Simulation summary

Fe3C [Pnma], +1.5% biaxial strain in the (100) plane; DFT-PBEsol (remark: doubtful); DOS near EF (about ±0.4 eV) 0.866 states/eV per atom; E_strain 5.029 meV/atom; mean in-plane stress σ∥ (positive = tensile) 6.113 GPa
cubic Zn₃Ni₂Si [Fd-3m], at 9 GPa; revPBE (remark: doubtful); DOS near EF (about ±0.4 eV) 0.299 states/eV per atom
orthorhombic TaCa₂O₄ [Cmce], on the lattice of Ca2RuO4; rSCAN; DOS near EF (about ±0.4 eV) 0.317 states/eV per atom
rhombohedral BiGaPt₂Mn₂ [R3m], no spin; DFT-PBEsol; DOS near EF (about ±0.4 eV) 1.949 states/eV per atom